First-principles data

Calculations on the initial uptake of bis(ethylcyclopentadienyl)ruthenium after the inhibitor butylamine (100 Pa; a full layer wherever it stays) on bare TiN(100) versus amorphous Si3N4 with 4.3 NH2 and 4.3 NH per nm² (precursor at 10 Pa) with transition-state theory on rev-vdW-DF2//r²SCAN+rVV10 (no better than guessing on published processes) (remark: this method missed its lab check on sticking probabilities; first steps on ideal surfaces, not a film's selectivity; one patch of a glass that a learned potential made; the slab has a lower form; this approach missed its lab check on selectivity; uptake on Si3N4 is rough; uptake on TiN(100) is rough) yield an orders of magnitude in uptake-rate ratio, TiN(100) over Si3N4, at 150 °C of -9.8, an orders of magnitude in uptake-rate ratio, TiN(100) over Si3N4, at 250 °C of -7.8 and an orders of magnitude in uptake-rate ratio, TiN(100) over Si3N4, at 350 °C of -6.5.